Within r2SCAN+rVV10, MnTe (manganese telluride) in P4/nmm, #129 is found to have a net magnetization of 0.00 Bohr magnetons per atom. InPaO4 (indium protactinium oxide) in P2/c, #13 was studied in r²SCAN, where its high-frequency dielectric constant ε_∞ (r2SCAN) equals 5.15. SnHgAg2Te2S2 in C2, #5 was studied in r2SCAN+rVV10, where its formation energy from the elements equals -0.21 eV atom⁻¹. Ti2CuO in P4/nmm was studied in r²SCAN, where its ρ_calc equals 6.19 g cm⁻³, its energy relative to the most stable decomposition products equals 55 meV/atom, its cohesive energy of the solid equals 5.47 eV atom⁻¹ and its density of states at the Fermi level equals 0.45 per eV per atom. BaLa2O4 (barium lanthanum oxide) in Fd-3m, #227 was studied in r²SCAN, where its net magnetization equals 0.00 Bohr magnetons per atom. A sulfur vacancy (VS) in GeSeS in P21/c, #14 was studied in the study of a defect in HSE06 (with r2SCAN+rVV10's lattice and size correction), where its HSE06 acceptor ionisation energy of the defect, measured from the top of the valence band equals 2.34 eV and its ΔE between deepest V_S level and nearest band edge (HSE06) equals 0.48 eV. ZnCdSeS in R3m, #160 was studied in G0W0@r2SCAN (with r2SCAN's spin-orbit coupling added), where its calculated E_g^dir (G0W0+SOC) equals 1.85 eV and its lowest direct bandgap relative to the fundamental bandgap (one-shot GW with spin-orbit interaction) equals 0.00 eV. Ag3Mg2TaO6 (silver magnesium tantalum oxide) in C2/m, #12 was studied in r²SCAN, where its formation energy from the elements equals -2.03 eV atom⁻¹. Within HSE, Mg3AsP in P3m1, #156 is found to have a calculated bandgap of 1.70 eV. NaAgGa2O4 in P-3m1 was studied in HSE, where its net magnetization equals 0.00 Bohr magnetons per atom. Within GGA-PBEsol, a neutral nitrogen vacancy (VN) in NaScZr2N4 (sodium scandium zirconium nitride) in R-3m, #166 (under nitrogen-rich conditions) is found to have a defect formation energy of 3.16 eV. Within HSE, B13C3N12 in P-3m1 is found to have a calculated smallest valence-to-conduction band separation at the same k-point of 2.22 eV. the Mg3ScAsO16S3(110) surface in P-4m2, #115 was studied in r²SCAN, where its surface energy equals 0.60 J/m². the intermetallic ZrIr(001) surface in P21/m, #11 was studied in r²SCAN, where its work function φ equals 3.94 eV. the intermetallic CaRh3Ga2(10-11) surface in P6/mmm, #191 was studied in r²SCAN, where its work function φ equals 4.36 eV. Mg2ZrV2O6 in Pnma was studied in r2SCAN+U, where its energy by which FM order is favored over the best competing order equals -188 meV per magnetic atom. Within r²SCAN, a neutral nitrogen vacancy (VN) in antiperovskite ZnNi3N is found to have a vacancy-induced change in total magnetic moment of 0.00 μ_B. MnFe2S4 (manganese iron sulfide) in I-4, #82 was studied in r²SCAN, where its calculated bandgap equals 0.68 eV. Within r²SCAN, CdBeS2 (cadmium beryllium sulfide) in Pna21, #33 is found to have a formation energy from the elements of -0.98 eV atom⁻¹. ZnBeSe2 (zinc beryllium selenide) in Pmc21, #26 was studied in r2SCAN+rVV10, where its formation energy from the elements equals -0.86 eV atom⁻¹. Within r²SCAN, a neutral selenium vacancy (VSe) in BaPd2Se3 (barium palladium selenide) in P41212, #92 (under selenium-rich conditions) is found to have a defect formation energy of 2.24 eV. the AlBa3O3NHF(010) surface in Pnma, #62 was studied in r2SCAN+rVV10 (remark: about 0.7 eV more on a face of like energy), where its ionisation potential from a semi-local functional equals 2.19 eV and its E_vac − E_CBM (semilocal DFT) equals -1.61 eV. cubic Fe2CuO4 was studied in r²SCAN (remark: the magnetic order is undecided), where its net magnetization equals 0.14 Bohr magnetons per atom. As measured, it has a saturation moment per atom of 0.186 μB (spinel, from saturation magnetisation). the intermetallic VMo7(211) surface in P4/mmm, #123 was studied in r²SCAN, where its work function φ equals 3.81 eV.